Computed values

| compound | system | functional | remark | local density of states at the Fermi energy in cation plane 2 [per eV per cation] | local density of states at the Fermi energy in cation plane 3 [per eV per cation] | local density of states at the Fermi energy in cation plane 5 [per eV per cation] |
|---|---|---|---|---|---|---|
| a shorted capacitor of polar (Pca21) Hf0.5Zr0.5O2 (001) between W(110) electrodes | 8 cation planes thick, ordered alloy, bcc W strained to fit the film, abrupt single-domain model, polarization counted from cubic fluorite, polarized from bottom to top, with one O moved from the film's outermost layer into the electrode at the bottom interface, one per 79 Å², neutral cell, planes counted from the interface that the polarization points away from | r2SCAN+rVV10 | not checked against measurements | 0.0076 | 0.00040 | 5.1e-05 |